{"compound": "LaC2", "space_group": "C2/c", "method": "PBEsol", "elastic Debye temperature θ_D [K]": 345.1}